DFT results

At the r2SCAN+rVV10 level, orthorhombic BaTeS3 (Pnma, #62) shows a bulk modulus B0 of 31 GPa.

According to r2SCAN, against HSE06's band edges, Pb_Zr in tetragonal Zr2TiO6 (P42/mnm, #136) has a donor level below the CBM of 3.87 eV, an EA − EV of 2.49 eV and a distance of the deepest charge transition level from the closer band edge of 1.71 eV.

At the DFT (r2SCAN) level, the (001) surface of Ca4PtCu3 (Pmm2) (another cut) shows a surface energy γ of 0.59 J/m².

According to r2SCAN+rVV10, triclinic AuSeO3 (P-1, #2) has a self-trapped electron level depth of 1.05 eV, a stabilization energy due to electron self-trapping of 0.46 eV and an Au-centered electron polaron level depth of 1.05 eV.

According to hybrid DFT (HSE06), orthorhombic SrY2Se4 (Pnma, #62) has a calculated energy band gap of 2.26 eV.

According to DFT (r2SCAN), TiMnGe (P-62m) has a modulus of rigidity (G) of 76 GPa and a Young's modulus of 186 GPa.

According to r2SCAN+U, Cu32Cd15MnO64 (I-4) has a calculated energy band gap of 0.36 eV.

At the the study of adsorption in HSE06+D4 (starting from r2SCAN's structures) level, τ-Ni20Al3B6(111) surface shows an energy change on chlorine adsorption using the HSE06 hybrid functional with Grimme's D4 dispersion of -2.00 eV.

At the DFT (r2SCAN) level, As2TeSe2 (C2/m) shows a calculated energy band gap of 0.82 eV. When As2TeSe2 (amorphous) is measured, the optical gap is 1.01 eV (optical absorption edge).

At the band alignment in G0W0 (on r2SCAN's bands) level, wurtzite-derived Zn2PN3(310) surface (atoms: as cut) shows a G0W0 ionization potential of 7.36 eV and a G0W0 electron affinity of 2.89 eV.

At the r2SCAN+rVV10 level, a neutral Sb vacancy in YSb3S6 (P21/m) (Sb-rich) shows a defect formation enthalpy ΔHf of 2.31 eV.

According to r2SCAN+rVV10, orthorhombic UIrSi (Pnma, #62) has a modulus of rigidity (G) of 63 GPa and a Young's modulus of 168 GPa.

At the r2SCAN+rVV10 level, the (110) surface of marcasite-type OsP2 (Pnnm) shows a surface energy γ of 2.39 J/m².

At the DFT (r2SCAN) level, orthorhombic GdLu3O6(011) surface (Ibca, #73) shows a surface energy γ of 1.40 J/m².

According to r2SCAN+U+rVV10, orthorhombic CaMg14FeO16 (Pmmm, #47) has a bulk modulus B0 of 164 GPa.

According to DFT (r2SCAN), triclinic LaVN3 (P1, #1) has a formation energy per atom of -1.25 eV per atom.

At the hybrid DFT (HSE06) level, triclinic Ca4ZrN4 (P-1, #2) shows a calculated Eg (direct) of 2.27 eV.

At the DFT (r2SCAN) level, a dilute P impurity in A15 triniobium germanide shows a solution enthalpy ΔH_sol of phosphorus of -2.20 eV, an enthalpy of dissolution per P atom at saturation of 0.71 eV and a volume change per P solute atom of -3.8 Å^3.

According to DFT (r2SCAN), tetragonal Cr5Rh (P4/mmm, #123) has a bulk modulus B0 of 129 GPa.

According to DFT (r2SCAN), the (101) surface of Ca2LaSnN (P4/mmm) has a surface energy γ of 0.99 J/m².

At the DFT (r2SCAN) level, tetragonal LaIr2In7 (I4/mmm, #139) shows a bulk modulus B0 of 83 GPa.

At the r2SCAN+rVV10 level, triclinic lithium aluminum molybdate (LiAlMo2O8) (P-1, #2) shows a formation energy per atom of -2.46 eV per atom.

According to DFT (r2SCAN), wurtzite InN (P63mc) (no spin) has a formation energy per atom of -0.10 eV per atom. Experimentally, InN (wurtzite, P63mc) has a formation enthalpy of -4.6 kcal/mol (298 K).

According to r2SCAN+DMFT at 600 K, CaCrO3 (Pnma) (double counting: following, kelvin: 600) has a magnetic-ion character at the poorer band edge in DMFT, set to 0 if gapless or if a wide band determines the gap of 0.00 %.